compound  functional  result
Ba2ZrS4(001)/InSe(0001) [P63/mmc] interface  r2SCAN+rVV10  ideal work of separation 0.31 J/m²; shortest film–substrate distance 3.52 angstrom; dipole potential step across the interface -0.31 eV
Ag(111)/WB(112) stack  r2SCAN+rVV10  ideal work of separation 2.41 J/m²; work of adhesion Wad (at most 2γ_metal) 2.41 J/m²; contact angle (CA) 18 °; equilibrium interface separation deq 2.05 angstrom
MgO(100)/SrY2O4(100) interface  r2SCAN+rVV10  ideal work of separation 0.54 J/m²; shortest film–substrate distance 2.12 angstrom; dipole potential step across the interface 0.73 eV
Ti3B4(001)/HoAs(100) interface  r2SCAN+rVV10  ideal work of separation 1.74 J/m²; shortest film–substrate distance 2.63 angstrom; work function of Ti3B4 minus that of HoAs -0.32 eV